First-principles data

With PBEsol, we obtain for cubic SrF2 (biaxially strained by -0.75% in the (001) plane) a strain energy Es of 1.016 meV per atom and a mean in-plane stress (negative in compression) of -1.048 GPa.

In the lab, SiC (6H, P63mc) shows a Young's modulus of 448 GPa. In the lab, SiC (phase not stated) shows a shear modulus of 169 GPa (296 K, listed among synthetic fibers). Calculations on SiC [P-6m2, No. 187] with vdW-DF-cx yield a Voigt–Reuss–Hill shear modulus of 63.76 GPa, a Hill-averaged Young's modulus of 157.9 GPa, an elastic stiffness coefficient c11 of 519.8 GPa, an elastic stiffness coefficient c12 of 181.2 GPa and an elastic stiffness coefficient c13 of 5.03 GPa.